Formula  Symmetry  Case  Functional  Remark  Result
Cs2ZrBr3I3  R3m  +3% (0001) biaxial strain  r2SCAN  -  directionally averaged hole effective mass (harmonic mean) 0.984 m₀; elastic strain energy 3.928 meV/atom; half-trace of the in-plane stress tensor (compression negative) 0.482 GPa
Zn6S5Se  P3m1  -  PW91  -  directionally averaged hole effective mass (harmonic mean) 0.445 m₀
GaBN2  Pmm2  -  TPSS  doubtful  directionally averaged hole effective mass (harmonic mean) 0.668 m₀
ilmenite-type calcium metastannate  -  -  PBEsol  doubtful  directionally averaged hole effective mass (harmonic mean) 2.109 m₀
SnSi3O8  P2/m  +0.75% uniaxial strain along [001]  vdW-DF  -  directionally averaged hole effective mass (harmonic mean) 1.438 m₀
KNaMgF4  I4mm  -  PBEsol  doubtful  directionally averaged hole effective mass (harmonic mean) 3.928 m₀
Ge3Sn3N8  Pm  -  PBEsol  doubtful  directionally averaged hole effective mass (harmonic mean) 1.601 m₀
Y2HfSiO7  Cm  -  PW91  doubtful  directionally averaged hole effective mass (harmonic mean) 1.710 m₀
InScO3  R32  -  PBE  doubtful  directionally averaged hole effective mass (harmonic mean) 1.461 m₀
Pb3ZrTi2O9  Pm  under uniaxial strain of -1% in the [010] direction  PBEsol  doubtful  directionally averaged hole effective mass (harmonic mean) 0.514 m₀
SnPbO3  Amm2  -1.2% (001) biaxial strain  AM05  doubtful  directionally averaged hole effective mass (harmonic mean) 0.985 m₀
Al4As3Sb  R3m  -  LDA  -  directionally averaged hole effective mass (harmonic mean) 0.258 m₀
BaFI  P4/nmm  using the BaFBr cell parameters  PBE+D3  -  directionally averaged hole effective mass (harmonic mean) 0.740 m₀
LiAgCl2  R-3m  -  r2SCAN  -  directionally averaged hole effective mass (harmonic mean) 1.072 m₀
Pb3MgSnS5  I4mm  +3% equibiaxial strain in (100), other strain components zero  PBEsol  -  directionally averaged hole effective mass (harmonic mean) 0.269 m₀; elastic strain energy 14.15 meV/atom; half-trace of the in-plane stress tensor (compression negative) 2.813 GPa
Hf2N2S  P6_3/mmc  -4.5% (0001) biaxial strain  revPBE  -  directionally averaged hole effective mass (harmonic mean) 0.414 m₀; elastic strain energy 71.83 meV/atom; half-trace of the in-plane stress tensor (compression negative) -18.65 GPa